formula  case  functional  result
the gas-phase abstraction Ru(EtCp)(dmpd) + F → Ru(CH3C(CH2)CHC(CH2)CH2)(EtCp) + HF  dmpd: 2,4-dimethylpentadienyl  ωB97X-D3(BJ)  activation entropy at 298 K and 1 bar (from separated reactants, doublet path) -128.6 J/(mol K); zero-point contribution to the activation enthalpy (from separated reactants, doublet path) -12.0 kJ/mol
gas-phase reaction MoCl5 + HBr → MoBrCl4 + HCl  -  ωB97X-D3(BJ)  activation entropy at 298 K and 1 bar (from separated reactants, doublet path) -153.9 J/(mol K); zero-point contribution to the activation enthalpy (from separated reactants, doublet path) -2.3 kJ/mol
the gas-phase oxidative addition Ir(EtCp)(CO) + SiH2Cl2 → Ir(SiH2Cl)(EtCp)Cl(CO)  -  ωB97X-D3(BJ)  activation entropy at 298 K and 1 bar (from separated reactants, triplet path) -191.2 J/(mol K); zero-point contribution to the activation enthalpy (from separated reactants, triplet path) 1.0 kJ/mol
bimolecular gas-phase exchange WOF4 + SiH2Cl2 → WH(O)F3 + SiHCl2F  -  ωB97X-D3(BJ) (ωB97X-V for some structures)  activation entropy at 298 K and 1 bar (from separated reactants, singlet path) -169.6 J/(mol K); zero-point contribution to the activation enthalpy (from separated reactants, singlet path) 4.3 kJ/mol
protolytic ligand substitution of ZrCl4(g) with HN(CH3)2(g) that produces Zr(N(CH3)2)Cl3(g) and releases HCl(g)  -  ωB97X-D3(BJ)  activation entropy at 298 K and 1 bar (from separated reactants, singlet path) -145.0 J/(mol K); zero-point contribution to the activation enthalpy (from separated reactants, singlet path) -9.7 kJ/mol
gas-phase reaction Mo(N(CH3)2)4 + CH3 → Mo(CH3NCH2)(N(CH3)2)3 + CH4  -  ωB97X-D3(BJ)  activation entropy at 298 K and 1 bar (from separated reactants, doublet path) -177.2 J/(mol K); zero-point contribution to the activation enthalpy (from separated reactants, doublet path) 14.2 kJ/mol
the gas-phase abstraction Hf(CH3O)4 + CH3 → Hf(CH3O)3(HCHO) + CH4  -  ωB97X-D3(BJ)  activation entropy at 298 K and 1 bar (from separated reactants, doublet path) -131.0 J/(mol K); zero-point contribution to the activation enthalpy (from separated reactants, doublet path) -1.5 kJ/mol
bimolecular gas-phase exchange ReCl5 + Zn(C2H5)2 → Re(C2H5)Cl4 + Zn(C2H5)Cl  -  ωB97X-D3(BJ) (ωB97X-V for some structures)  activation entropy at 298 K and 1 bar (from separated reactants, triplet path) -179.9 J/(mol K); zero-point contribution to the activation enthalpy (from separated reactants, triplet path) -0.5 kJ/mol
gas-phase reaction Ta(CH3O)3(OH)2 + H2O → Ta(CH3O)2(OH)3 + CH3OH  -  ωB97X-D3(BJ)  activation entropy at 298 K and 1 bar (from separated reactants, singlet path) -174.0 J/(mol K); zero-point contribution to the activation enthalpy (from separated reactants, singlet path) 1.5 kJ/mol
the gas-phase abstraction Ir(Me-amd)(CO)2 + CH3 → Ir(CH3NC(CH2)NCH3)(CO)2 + CH4  Me-amd: N,N'-dimethylacetamidinate  ωB97X-D3(BJ)  activation entropy at 298 K and 1 bar (from separated reactants, doublet path) -142.5 J/(mol K); zero-point contribution to the activation enthalpy (from separated reactants, doublet path) -1.8 kJ/mol
bimolecular gas-phase exchange MoOCl3 + Zn(C2H5)2 → MoO(C2H5)Cl2 + Zn(C2H5)Cl  -  ωB97X-D3(BJ)  activation entropy at 298 K and 1 bar (from separated reactants, doublet path) -193.9 J/(mol K); zero-point contribution to the activation enthalpy (from separated reactants, doublet path) 3.0 kJ/mol
gas-phase reaction Sn(CH3)3I + HI → Sn(CH3)2I2 + CH4  -  ωB97X-D3(BJ)  activation entropy at 298 K and 1 bar (from separated reactants, singlet path) -150.5 J/(mol K); zero-point contribution to the activation enthalpy (from separated reactants, singlet path) 2.4 kJ/mol
the gas-phase protolysis Co(CH2CHCH2)(CO)3 + (CH3)3CNH2 → Co((CH3)3CNH)(CO)3 + CH3CHCH2  -  ωB97X-D3(BJ)  activation entropy at 298 K and 1 bar (from separated reactants, singlet path) -186.4 J/(mol K); zero-point contribution to the activation enthalpy (from separated reactants, singlet path) -8.8 kJ/mol
gas-phase reaction Si(CH3)4 + CH3SH → Si(CH3)3(SCH3) + CH4  -  ωB97X-D3(BJ)  activation entropy at 298 K and 1 bar (from separated reactants, singlet path) -156.3 J/(mol K); zero-point contribution to the activation enthalpy (from separated reactants, singlet path) 1.8 kJ/mol
bimolecular gas-phase exchange TiH2F2 + SiH4 → TiH3F + SiH3F  -  ωB97X-D3(BJ)  activation entropy at 298 K and 1 bar (from separated reactants, singlet path) -132.5 J/(mol K); zero-point contribution to the activation enthalpy (from separated reactants, singlet path) 6.7 kJ/mol